First-principles data

compound & system & functional & remark & result \\
\hline
C* on Ru(0001) & - & optB88-vdW//rev-vdW-DF2 & the same calculation in rev-vdW-DF2 missed its lab check & formation energy (against CH4(g) and H2(g)) 1.15 eV \\
AlH(CH3)2I adsorbed on Al-terminated θ-CuAl2(001) & - & RPBE//rev-vdW-DF2 & the same calculation in rev-vdW-DF2 missed its lab check & formation energy (against Al(s), CH4(g), HI(g) and H2(g)) -0.55 eV \\
CH3C(CH2)2NH2 adsorbed on Mo/N-terminated β-Mo2N(001) & - & r2SCAN+rVV10//rev-vdW-DF2 & the same calculation in rev-vdW-DF2 missed its lab check & formation energy (against CH4(g), NH3(g) and H2(g)) 1.59 eV \\
interstitial H near the interface of Al2O3 on Al0.25Ga0.75N(0001) & 5.0 Å into the amorphous Al2O3 from interface 1, the Ga face, (0001), of Al0.25Ga0.75N against Al2O3, bonded to 1 O at charge +1, bonded to 2 Al at charge -1, Fermi level at the VBM of Al0.25Ga0.75N, against H2 molecules & r2SCAN meta-GGA & one site in one model; not checked against measurements & formation energy (charge +1) -1.88 eV \\
adsorbed CCHCHCC on Mo(321) & - & optB88-vdW//rev-vdW-DF2 & the same calculation in rev-vdW-DF2 missed its lab check & formation energy (against CH4(g) and H2(g)) 3.97 eV \\
N_O in a-InGaZnO$_4$ & at an O site originally bonded to Ga at 1.84 Å, Zn at 1.96 Å, In at 2.19 Å, Fermi level at the conduction band minimum, against ½N2 and ½O2 & HSE06 hybrid DFT & a learned potential made the glass; not checked against measurements, and a related check on crystals missed; a single hole may be bound too weakly; one site in one model & formation energy (charge 0) 4.45 eV \\
SiCl adsorbed on (100)-oriented CoSi with Co/Si termination after predeposition of 16.2 Si atoms/nm² & 1.17 nm² cell & r2SCAN+rVV10//rev-vdW-DF2 & the same calculation in rev-vdW-DF2 missed its lab check on clean surfaces; the surface itself rearranges; the layer rearranges into a lower form than its reference; an adsorbed state may be short-lived; the layer is metastable; the slab's lower magnetic state isn't used & formation energy (against SiH4(g), HCl(g) and H2(g)) -2.01 eV; change in adsorption energy from the clean surface (positive if weaker) -0.50 eV \\
fluorine interstitial defect in amorphous In-Ga-Zn oxide of metal composition In:Ga:Zn = 1:1:4 & at a site where it rests at charge -1 as a fluoride ion, with F bonded to Zn at 1.92 Å, In at 2.11 Å, Fermi level at the conduction band minimum, against ½F2 & r2SCAN meta-GGA & a learned potential made the glass; not checked against measurements; one site in one model & formation energy (charge -1) -2.97 eV \\